Simulation summary

Q: What does r2SCAN shifted to the HSE06 gap give for Ra₂GdOsO₆ (space group Fm3̄m, #225)?
A: The refractive index at long wavelengths is 2.24, the electronic permittivity is 5.03, the refractive index at 589 nm is 2.40, the onset of direct absorption at 1 per μm is 2.78 eV, the calculated onset above band gap is 0.87 eV and the onset of direct absorption at 10 per μm is 2.82 eV.

Task: estimate the r2SCAN shifted to the HSE06 gap result for EuZnB₅O₁₀ (space group P2₁/c, #14).
Answer: refractive index at long wavelengths 1.76, electronic permittivity 3.10, refractive index at 589 nm 1.80, birefringence at long wavelengths 0.027, birefringence at 589 nm 0.029 and Abbe number 17

Q: What does r2SCAN+rVV10 shifted to the HSE06 gap give for K₂ReBrCl₆ (space group P1, #1)?
A: The refractive index at long wavelengths is 2.19, the electronic permittivity is 4.79, the birefringence at long wavelengths is 0.899, the birefringence at 589 nm is 1.233, the onset of direct absorption at 1 per μm is 1.05 eV and the calculated onset above band gap is 0.13 eV.

Q: What does r2SCAN+rVV10 shifted to the HSE06 gap give for Cs₂TeS₄ (space group C2/m, #12)?
A: The refractive index at long wavelengths is 2.46, the electronic permittivity is 6.03, the refractive index at 589 nm is 2.87, the birefringence at long wavelengths is 0.700, the birefringence at 589 nm is 1.137 and the onset of direct absorption at 1 per μm is 2.43 eV.

Q: What does r2SCAN shifted to the HSE06 gap give for Na₅LuMo₄O₁₆ (space group I4₁/a, #88)?
A: The refractive index at long wavelengths is 1.92, the electronic permittivity is 3.67, the refractive index at 589 nm is 1.96, the birefringence at long wavelengths is 0.002, the birefringence at 589 nm is 0.003 and the Abbe number is 30.

Q: What does r2SCAN+U+rVV10 shifted to the HSE06 gap give for Cs₂LiMnCl₆ (space group C2/m, #12)?
A: The refractive index at long wavelengths is 1.84, the electronic permittivity is 3.38, the refractive index at 589 nm is 1.73, the birefringence at long wavelengths is 0.132, the birefringence at 589 nm is 0.413 and the onset of direct absorption at 1 per μm is 1.75 eV.

Q: What does r2SCAN shifted to the HSE06 gap give for SrGeO₃ (space group Pm3̄m, #221)?
A: The refractive index at long wavelengths is 1.98, the electronic permittivity is 3.91, the refractive index at 589 nm is 2.04, the onset of direct absorption at 1 per μm is 2.75 eV, the calculated onset above band gap is 0.74 eV and the onset of direct absorption at 10 per μm is 5.68 eV.

Q: What does r2SCAN+rVV10 shifted to the HSE06 gap give for KLiPuCl5 (space group C2/c)?
A: The refractive index at long wavelengths is 1.62, the electronic permittivity is 2.63, the refractive index at 589 nm is 1.64, the birefringence at long wavelengths is 0.012, the birefringence at 589 nm is 0.009 and the Abbe number is 45.

Q: What does r2SCAN+rVV10 shifted to the HSE06 gap give for Fr₂KYAt₆ (space group Fm3̄m, #225)?
A: The refractive index at long wavelengths is 1.97, the electronic permittivity is 3.88, the refractive index at 589 nm is 2.06, the Abbe number is 14, the onset of direct absorption at 1 per μm is 3.78 eV and the calculated onset above band gap is 0.24 eV.

Task: estimate the r2SCAN shifted to the HSE06 gap result for K3CuF6 (space group P21/c).
Answer: refractive index at long wavelengths 1.48, electronic permittivity 2.19, refractive index at 589 nm 1.50, birefringence at long wavelengths 0.004, birefringence at 589 nm 0.004 and Abbe number 32

Q: What does r2SCAN shifted to the HSE06 gap give for Li₄RhOsO₆ (space group C2, #5)?
A: The refractive index at long wavelengths is 2.30, the electronic permittivity is 5.29, the refractive index at 589 nm is 2.46, the birefringence at long wavelengths is 0.238, the birefringence at 589 nm is 0.330 and the onset of direct absorption at 1 per μm is 2.79 eV.

Q: What does r2SCAN+rVV10 shifted to the HSE06 gap give for NaAu₃ZrSe₄ (space group P4̄3m, #215)?
A: The refractive index at long wavelengths is 2.82, the electronic permittivity is 7.97, the refractive index at 589 nm is 2.98, the onset of direct absorption at 1 per μm is 1.18 eV, the calculated onset above band gap is 0.23 eV and the onset of direct absorption at 10 per μm is 2.62 eV.